Simulation summary

Compound, Space group, System, Functional, Remark, Result
diamond cubic Si, Fd-3m, "C on Si's site next to interstitial F, charge -1, Cs but nearly C2v symmetry, local vibrational mode: the 2nd highest of 3", r2SCAN, -, ω_harm 646 1/cm; harmonic frequency calculated in the 64-atom host supercell with one k-point 640 1/cm; harmonic vibrational wavenumber after ¹²C → ¹³C isotopic substitution of the defect's C 625 1/cm
α-aluminium oxide, R-3c, "C_Al-Ge_Al associate, charge +2, C3 symmetry, local vibrational mode: the highest of 2, 2-fold degenerate", HSE06 at r2SCAN's lattice, "its lab check passed, but had no case like this", ω_harm 1443 1/cm
amorphous SiO2 with a surface OH density of 4.1 nm⁻², -, "band of the Si-O stretch of OH bonded to Si (mixed with the Si-O stretch of O bonded to Hf and Si; motion of the slab's own bonds; 2 modes per cell) at the reacting site after the step O-H* + O-Hf(C5H5)(NMe2)2* → (O)2Hf(C5H5)(NMe2)* + HNMe2 (earlier: HfCp(NMe2)3 binds at O-H and loses NMe2 as HNMe2), 1.5 nm² cell", rev-vdW-DF2, "such values missed their lab check in r2SCAN+rVV10; one small patch, and a learned potential made the glass; the product may have lower forms", intensity-weighted band center in the harmonic approximation 943 1/cm
gaseous YCl2Br⁻, -, "doublet, anion of: bromodichloroyttrium", ωB97X-D3(BJ), -, "ω_harm (mode 1 of 6, numbered by increasing wavenumber) 50 1/cm; ω_harm (mode 2 of 6, numbered by increasing wavenumber) 60 1/cm; ω_harm (mode 3 of 6, numbered by increasing wavenumber) 68 1/cm; ω_harm (mode 4 of 6, numbered by increasing wavenumber) 223 1/cm; ω_harm (mode 5 of 6, numbered by increasing wavenumber) 311 1/cm; ω_harm (mode 6 of 6, numbered by increasing wavenumber) 328 1/cm"
wurtzite ZnO, P63mc, "C on O's site, charge -1, Cs symmetry, local vibrational mode: the 2nd highest of 3, mainly a stretch of Zn-C", PBEsol at r2SCAN's lattice, "its lab check passed, but had no case like this; may lie within the host's longitudinal optical band", ω_harm 600 1/cm
clean Ru(0001) surface, -, "band of the rock of NH2 bonded to N and Ru (mixed with the twist of NH2 bonded to N and Ru; one mode per cell) at the reacting site after the step N2H4 → NHNH2* + H* (N2H4 dissociates at a bond to H), 1.0 nm² cell", rev-vdW-DF2, such values missed their lab check in r2SCAN+rVV10; the product may have lower forms, harmonic vibrational wavenumber ν̃ 605 1/cm
4H-carborundum, -, "C_Si-C_i associate, 4H polytype, charge +2, Cs symmetry, local vibrational mode: the 3rd highest of 5", PBEsol at r2SCAN's lattice, -, ω_harm 1169 1/cm
H-terminated Ge(100)-(2×1) (one H per dimer atom), -, "band of the rock of CH3 bonded to N (the 3rd highest in wavenumber of 3 such; 6 modes per cell) at the reacting site after the step Ge-H* + Hf(NMe2)4 → Ge-Hf(NMe2)3* + HNMe2, 1.3 nm² cell", rev-vdW-DF2, the product may have lower forms, intensity-weighted band center in the harmonic approximation 1049 1/cm